ordered RaI₀.₅Br₁.₅ (Pmn2₁) | a fit to the RPA's screening (on r2SCAN's bands) | inverse range of the screening 1.22 Å⁻¹
K₂Te (Fm3̄m) | a fit to the RPA's screening (on r2SCAN's bands) | inverse range of the screening 1.04 Å⁻¹
P₂Pb₂Se₆ (P2₁/c) | a fit to the RPA's screening (on r2SCAN's bands) | inverse range of the screening 1.19 Å⁻¹
BaF₆Si (R3̄m) | a fit to the RPA's screening (on r2SCAN's bands) | inverse range of the screening 1.51 Å⁻¹
Ba₂O₆SnZr (Fm3̄m) | a fit to the RPA's screening (on r2SCAN's bands) | inverse range of the screening 1.45 Å⁻¹
CaGaN₂Na (P2/m) | a fit to the RPA's screening (on r2SCAN's bands) | inverse range of the screening 1.32 Å⁻¹
GeRb₂Se₃ (C2/m) | a fit to the RPA's screening (on r2SCAN's bands) | inverse range of the screening 1.15 Å⁻¹
AlBiMg₂Se₅ (P3m1) | a fit to the RPA's screening (on r2SCAN's bands) | inverse range of the screening 1.18 Å⁻¹
BeNaP (P6₃/mmc) | a fit to the RPA's screening (on r2SCAN's bands) | inverse range of the screening 1.16 Å⁻¹
Ca₂I₂Se (R3̄m) | a fit to the RPA's screening (on r2SCAN's bands) | inverse range of the screening 1.19 Å⁻¹
hexagonal Na₃P (P6₃/mmc) | a fit to the RPA's screening (on r2SCAN's bands) | inverse range of the screening 1.01 Å⁻¹
Ba₂BiO₆Ta (R3̄) | a fit to the RPA's screening (on r2SCAN's bands) | inverse range of the screening 1.35 Å⁻¹